Within r²SCAN, Mg2MoO5 in P-1 is found to have a volume per atom of 12.3 Å³/atom.
Within r²SCAN+rVV10, SnBiLaS5 in No. 58 is found to have a formation energy per atom of -1.11 eV atom⁻¹.
FeMnSbO6 in No. 31 was studied in r²SCAN+U, where its energy gain ΔE of the spin-spiral (SS) state vs. the lowest collinear state equals 0.0 meV per magnetic atom, its twist rate of the spin spiral equals 0 ° per nm, its departure from collinearity between the closest mutually rotated neighbouring moments in the spiral equals 0.00 deg and its fraction of the spin-twist energy cost canceled by competing exchange interactions equals 45 %.
pyroxene-type GaBiO3 was studied in DD-r²SCANH with spin-orbit coupling, where its smallest vertical gap relative to the band gap Eg, both from DD-r2SCANH equals 0.05 eV.
Within GGA-PBEsol, FeV2N3 in P-6m2 is found to have a net spin moment of 0.00 μ_B/atom.
Within PBEsol+DMFT at 600 K with a fixed double counting, Fe11WNb5Zr2 in No. 187 (double counting: fixed, bands: pbesol, kelvin: 600) is found to have a minimum of the magnetic-ion character at the VBM and at the CBM (DMFT, 0 if gapless or if the gap is set by a wide band) of 0.00 %.
Within r²SCAN, Mo25Ge2Si8 in I41/amd (no spin) is found to have a volume per atom of 14.6 Å³/atom.
Within PBEsol+DMFT at 600 K with a fixed double counting, Tm2FeC4 in Ibam (remark: 4f levels left out; 4f moments left out) is found to have a minimum of the magnetic-ion character at the VBM and at the CBM (DMFT, 0 if gapless or if the gap is set by a wide band) of 0.00 % and a site-averaged persistent magnetic moment μ_Fe in DMFT of 0.10 μ_B.
Measurements on Sb2Te3 (R-3m) find a formation enthalpy of -56.49 kJ/mol (273 K, metal solution calorimetry). Within GGA-PBEsol, antimony tritelluride in No. 166 is found to have a formation energy per atom of -0.12 eV atom⁻¹.
Cu4TbAg4K5F32 in No. 75 was studied in HSE, where its formation energy per atom equals -1.92 eV atom⁻¹.
Within r²SCAN, Be13Si3B6C2 in P1 is found to have a formation energy per atom of -0.06 eV atom⁻¹.
Within r²SCAN+rVV10, SnCoNiCuS4 in No. 4 is found to have a calculated energy gap of 0.48 eV.
the BiSnCdAuSr2(0001) surface in No. 156 was studied in r²SCAN+rVV10, where its surface energy per unit area equals 0.83 J/m^2.
Within r²SCAN, the Zr3N(2-1-11) surface in No. 162 is found to have a surface energy per unit area of 1.79 J/m^2.
diarsenic pentoxide in No. 15 was studied in r²SCAN+rVV10, where its G equals 38 GPa and its elastic modulus equals 94 GPa.
Within r²SCAN, the (111) surface of Pt2Al3Si in Pn-3m is found to have a work function φ of 4.51 eV.
Cu3In3Ga2P2S6 in Cm was studied in HSE06, with r²SCAN's spin-orbit correction, where its calculated band-gap energy (Eg) in the PV cell equals 1.60 eV.
the Bi2BaO5(112) surface in No. 63 was studied in r²SCAN, where its E_vac − E_VBM equals 4.91 eV.
Sr2LaScO5 in C2 was studied in r²SCAN, where its calculated minimum direct energy gap equals 4.04 eV.
Cr2BaTe4 in No. 166 was studied in r²SCAN, where its D_calc equals 5.83 g cm⁻³, its energy relative to the most stable decomposition products equals 186 meV/atom, its cohesive energy equals 3.33 eV atom⁻¹ and its density of states at the Fermi energy equals 0.18 per eV per atom.
Within r²SCAN, Ag4Pd5Cr in No. 166 is found to have a largest atomic magnetic moment of 3.31 μ_B, a magnetisation μ0M of 0.00 T, an absolute value of the spin polarization at EF of 0.00 % and an energy advantage of parallel spin alignment over the best alternative arrangement of -337 meV per magnetic atom.
Within r²SCAN+U, Ga2PtCoO6 in No. 166 is found to have a D_calc of 7.11 g cm⁻³, an energy relative to the most stable decomposition products of 111 meV/atom and a density of states at the Fermi energy of 0.21 per eV per atom.
Ca2SnS4 in C2/m was studied in r²SCAN+rVV10, where its volume per atom equals 24.0 Å³/atom.
Ga2SiTe5 in No. 84 was studied in r²SCAN+rVV10, where its calculated energy gap equals 0.47 eV.